Calculated properties

* ordered Sn<sub>0.125</sub>Si<sub>0.375</sub>Ge<sub>0.5</sub> (P-43m, No. 215): GFN1-xTB (tight binding) VRH shear modulus G 32.16 GPa, Young's modulus E in the Hill approximation 84.38 GPa, formation energy referenced to the F-43m phases of SiGe and SnGe -25.60 meV per atom, Poisson's ratio from the Hill-averaged bulk and shear moduli 0.312, empirical-model Hv 4.856 GPa, aggregate compressional wave velocity V<sub>P</sub> 5.258 km s⁻¹
* ordered AlP<sub>0.5</sub>As<sub>0.5</sub> (R3m, No. 160), (11-20) facet, 7.9 Å film: PBE0@PBE electron affinity (EA) 3.78 eV